Computed values

formula	symmetry	method	remark	result	experiment
Mg2Pd3Si	R-3m, No. 166	r2SCAN meta-GGA	-	electronic density of states near the Fermi level (within about 0.4 eV) 0.248 states/eV per atom	-
MoWS6	C2/m, No. 12	SCAN+rVV10	-	electronic density of states near the Fermi level (within about 0.4 eV) 0.557 states/eV per atom	-
CoPt	Pmma	r2SCAN meta-GGA	not the ground state	electronic density of states near the Fermi level (within about 0.4 eV) 0.834 states/eV per atom; max. atomic spin moment m_s 2.199 Bohr magnetons	CoPt (CuAuI type, P4/mmm): ordered moment 1.6 μB (for Co, ordered)
Y2VFeO2Se4	C2/m	AM05	-	electronic density of states near the Fermi level (within about 0.4 eV) 0.707 states/eV per atom; near-E_F spin polarization -0.77 %; max. atomic spin moment m_s 1.656 Bohr magnetons	-
Nb3VAu3	P-6m2, No. 187	DFT-LDA	not the ground state	electronic density of states near the Fermi level (within about 0.4 eV) 1.079 states/eV per atom; near-E_F spin polarization 5.90 %; max. atomic spin moment m_s 1.594 Bohr magnetons	-
Mg3La2Ag	Pmm2	rSCAN	-	electronic density of states near the Fermi level (within about 0.4 eV) 0.785 states/eV per atom	-
Sr2Ir2InSi	P4mm, No. 99	optB88-vdW	-	electronic density of states near the Fermi level (within about 0.4 eV) 0.454 states/eV per atom	-
TiNb2N3	P6_3/mmc, No. 194	DFT-LDA	-	electronic density of states near the Fermi level (within about 0.4 eV) 0.362 states/eV per atom	-
Sn2S3Te	Pmn2_1, No. 31	rVV10	-	electronic density of states near the Fermi level (within about 0.4 eV) 0.221 states/eV per atom	-
ZnCdS2	P4/mmm, No. 123	DFT-LDA	-	electronic density of states near the Fermi level (within about 0.4 eV) 0.211 states/eV per atom; largest normal-mode wavenumber at the simulation cell's Brillouin-zone center 301.6 cm-1	-
Ta3Li2	I4/mmm, No. 139	HISS	-	electronic density of states near the Fermi level (within about 0.4 eV) 0.565 states/eV per atom	-
Co2ZnSi	Cmmm, No. 65	r2SCAN meta-GGA	-	electronic density of states near the Fermi level (within about 0.4 eV) 0.479 states/eV per atom	-
VMo2S4	C2/m, No. 12	r2SCAN meta-GGA	not the ground state	electronic density of states near the Fermi level (within about 0.4 eV) 0.380 states/eV per atom; near-E_F spin polarization 28.32 %; max. atomic spin moment m_s 2.196 Bohr magnetons	-
Sc3SiN	P4/mbm	DFT-LDA	-	electronic density of states near the Fermi level (within about 0.4 eV) 0.632 states/eV per atom	-
W2Nb2GeSi7	P4mm, No. 99	optB86b-vdW	-	electronic density of states near the Fermi level (within about 0.4 eV) 0.259 states/eV per atom	-
Ni2SeO	Fmmm, No. 69	r2SCAN meta-GGA	-	electronic density of states near the Fermi level (within about 0.4 eV) 0.665 states/eV per atom; largest normal-mode wavenumber at the simulation cell's Brillouin-zone center 473.8 cm-1	-